{"compound": "Si-Si bond oxidation in an aqueous medium with HO2⁻ as the oxidant (silicon represented by a SiH(SiH3)2-SiH3 cluster)", "system": "no additional explicit water molecules, 1 M etchant, stepwise oxidation", "method": "ωB97M-V/C-PCM//B3LYP-D4", "remark": "this method missed its lab check; with so few waters the barrier may be far off", "ΔG‡(25 °C, largest rise from reactants or any earlier minimum) [kJ mol⁻¹]": 28.8, "per-bond log10 TST rate (rate in s⁻¹) for 1 M etchant at T = 25 °C": 7.7}
{"compound": "aqueous acid (H3O⁺) hydrolysis of the Ge-H bond in Ge(SiH3)3-H as a cluster model of SiGe", "system": "direct reaction in 1 M etchant without forming an adduct, 3 extra explicit solvent waters", "method": "PBE0-D3(BJ)/SMD//B3LYP-D4", "remark": "this method missed its lab check; ωB97M-V's barriers for Ge and SiGe are far above those from measured etch rates", "ΔG‡(25 °C, largest rise from reactants or any earlier minimum) [kJ mol⁻¹]": 149.3, "per-bond log10 TST rate (rate in s⁻¹) for 1 M etchant at T = 25 °C": -13.4}
{"compound": "the aqueous cleavage of the Si-C bond of Si(OH)3-CH3 (a cluster model of a low-k organosilicate) by HF2⁻", "system": "2 further explicit waters, etchant at 1 mol/L, an alternative to the lowest path found, direct path with no adduct", "method": "PBE0-D3(BJ)/SMD//B3LYP-D4", "remark": "this method missed its lab check", "ΔG‡(25 °C, largest rise from reactants or any earlier minimum) [kJ mol⁻¹]": 164.0}
{"compound": "the aqueous cleavage of the Ge-Si bond of GeH2(SiH3)-SiH3 (a cluster model of SiGe) by HF2⁻", "system": "1 further explicit water, etchant at 1 mol/L, direct path with no adduct", "method": "LC-ωPBE-D3(BJ)/SMD//B3LYP-D4", "remark": "this method missed its lab check; with so few waters the barrier may be far off; ωB97M-V's barriers for Ge and SiGe are far above those from measured etch rates", "ΔG‡(25 °C, largest rise from reactants or any earlier minimum) [kJ mol⁻¹]": 169.6, "per-bond log10 TST rate (rate in s⁻¹) for 1 M etchant at T = 25 °C": -16.9}
{"compound": "cleavage of the Si–O bond in Si(OH)3-OH by aqueous HF2⁻", "system": "microsolvated by 6 extra waters, 1 mol/L etchant, associative route", "method": "LC-ωPBE-D3(BJ)/SMD//B3LYP-D4", "remark": "this method missed its lab check", "ΔG‡(25 °C, largest rise from reactants or any earlier minimum) [kJ mol⁻¹]": 54.0, "per-bond log10 TST rate (rate in s⁻¹) for 1 M etchant at T = 25 °C": 3.3}
{"compound": "aqueous reaction between the HF2⁻ anion and Si(OH)3-CH2Si(OH)3 (a cluster analogue of SiC or SiCO) that breaks the Si–C linkage", "system": "microsolvated by 3 extra waters, 1 mol/L etchant, associative route", "method": "LC-ωPBE-D3(BJ)/SMD//B3LYP-D4", "remark": "this method missed its lab check", "ΔG‡(25 °C, largest rise from reactants or any earlier minimum) [kJ mol⁻¹]": 157.0, "per-bond log10 TST rate (rate in s⁻¹) for 1 M etchant at T = 25 °C": -14.7}
{"compound": "reaction in water in which HO2⁻ retains its O–O bond while cleaving the Al–O bond of an Al(OH)2(H2O)-OAl(OH)2(H2O) cluster used to model Al2O3", "system": "with 3 extra explicit water molecules and 1 M etchant, route where the new group first attaches to the metal", "method": "LC-ωPBE-D3(BJ)/SMD//B3LYP-D4", "remark": "this method missed its lab check; the metal has fewer neighbors than in many solids, so may react far more easily than its film; the metal may hold too few waters; ωB97M-V's barriers on metals are below measured ones; forms with a further bridge, which can be much lower, were left out", "ΔG‡(25 °C, largest rise from reactants or any earlier minimum) [kJ mol⁻¹]": 43.7, "per-bond log10 TST rate (rate in s⁻¹) for 1 M etchant at T = 25 °C": 5.1}
{"compound": "aqueous-phase, H3PO4-facilitated hydrolysis of the B-N linkage in the B(NH2)(OH)-NHB(NH2)2 cluster model of boron nitride", "system": "microsolvated by 3 extra waters, 1 mol/L etchant, associative route", "method": "r²SCAN-D4/SMD//B3LYP-D4", "remark": "this method missed its lab check; probably overstates the barrier, as another protonated group would leave first", "ΔG‡(25 °C, largest rise from reactants or any earlier minimum) [kJ mol⁻¹]": 27.1, "per-bond log10 TST rate (rate in s⁻¹) for 1 M etchant at T = 25 °C": 8.1}
{"compound": "Ge-H bond oxidation by H2O2 with NH3 in aqueous solution, Ge(GeH3)3-H cluster model of germanium", "system": "3 additional explicit water molecules, 1 M preassociated etchant, single-step oxidation", "method": "r²SCAN-D4/SMD//B3LYP-D4", "remark": "this method missed its lab check; ωB97M-V's barriers for Ge and SiGe are far above those from measured etch rates", "ΔG‡(25 °C, largest rise from reactants or any earlier minimum) [kJ mol⁻¹]": 86.4, "log10 of the Eyring rate constant per bond (s⁻¹) at 25 °C and 1 M preassociated etchant": -2.3}
{"compound": "reaction SiF3-OZr(OH)3 + HF + H3O⁺ (aqueous Si–O cleavage, Zr silicate cluster model)", "system": "extra explicit H2O: 3, etchant: 1 mol/L, preassociated, mechanism: associative", "method": "r²SCAN-D4/SMD//B3LYP-D4", "remark": "this method missed its lab check; the metal has fewer neighbors than in many solids, so may react far more easily than its film; the metal may hold too few waters; forms with a further bridge, which can be much lower, were left out", "ΔG‡(25 °C, largest rise from reactants or any earlier minimum) [kJ mol⁻¹]": 40.7, "log10 of the Eyring rate constant per bond (s⁻¹) at 25 °C and 1 M preassociated etchant": 5.7}
{"compound": "aqueous cleavage of the Si-Si bond of SiH-Si at a corner of a ten-atom cage cut from silicon and capped with H, as on a (111) face (a cluster model of silicon) by F⁻ with NH4⁺", "system": "explicit solvation by 3 extra waters, 1 molar etchant in preassociated form, direct channel, not via an adduct", "method": "ωB97M-V/SMD//B3LYP-D4", "remark": "this method missed its lab check; rough, as its top isn't a saddle; B3LYP-D4 and ωB97M-V disagree, so the saddle may be misplaced", "ΔG‡(25 °C, largest rise from reactants or any earlier minimum) [kJ mol⁻¹]": 110.2, "log10 of the Eyring rate constant per bond (s⁻¹) at 25 °C and 1 M preassociated etchant": -6.5}
{"compound": "NH4⁺-assisted cleavage by F⁻ of the Si–N bond in a Si(CH3)(OH)2-NHSiH3 cluster representing SiCN in water", "system": "extra explicit H2O: 3, etchant: 1 mol/L, preassociated, mechanism: associative", "method": "ωB97M-V/SMD//B3LYP-D4", "remark": "this method missed its lab check; ωB97M-V's Si-N barriers are far below those from measured etch rates", "ΔG‡(25 °C, largest rise from reactants or any earlier minimum) [kJ mol⁻¹]": 59.6, "log10 of the Eyring rate constant per bond (s⁻¹) at 25 °C and 1 M preassociated etchant": 2.4}